First-principles data

- strontium aluminate (SrAl$_2$O$_4$) in Pnma, No. 62: r²SCAN+D3(BJ) total (electronic + ionic) dielectric constant 12.0
- ordered AgTe$_{0.25}$S$_{1.75}$ in P1, No. 1: DFT (PBEsol) (remark: doubtful) total (electronic + ionic) dielectric constant 13.5
- ordered Mg$_{0.4}$Zn$_{0.6}$O in R3m, No. 160: DFT (PBEsol) (remark: doubtful) total (electronic + ionic) dielectric constant 8.2
- OsCa$_2$O$_6$ in P$\bar{3}$, No. 147: r2SCAN meta-GGA total (electronic + ionic) dielectric constant 31.3